{"formula": "cubic K₂NiCl₆", "sg": "Fm-3m, cubic", "xc": "r2SCAN+U+rVV10", "energy separation between the two highest valence bands [eV]": 0.00}
{"formula": "Ca6Ge2NF", "sg": "Fm-3m", "xc": "DFT-r2SCAN", "energy separation between the two highest valence bands [eV]": 0.00}
{"formula": "orthorhombic Ag₃NbTe₂S₂", "sg": "Cmm2, orthorhombic", "xc": "r2SCAN+rVV10", "energy separation between the two highest valence bands [eV]": 0.01}
{"formula": "tetragonal CsRb₄CuO₂Se", "sg": "P4/mmm, tetragonal", "xc": "r2SCAN+rVV10", "energy separation between the two highest valence bands [eV]": 0.00}
{"formula": "tetragonal MgSb₂O₆ (magnesium antimonate)", "sg": "P4₂/mnm, tetragonal", "xc": "DFT-r2SCAN", "energy separation between the two highest valence bands [eV]": 0.35}
{"formula": "monoclinic C₁₆H₃₆Ag₂N₄O₅", "sg": "C2, monoclinic", "xc": "r2SCAN+rVV10", "energy separation between the two highest valence bands [eV]": 0.05}
{"formula": "C18H36I20N4", "sg": "P-1", "xc": "r2SCAN+rVV10", "energy separation between the two highest valence bands [eV]": 0.00}
{"formula": "rhombohedral Rb₄Sm₃BiS₈", "sg": "R-3m, rhombohedral", "xc": "r2SCAN+rVV10", "energy separation between the two highest valence bands [eV]": 0.30}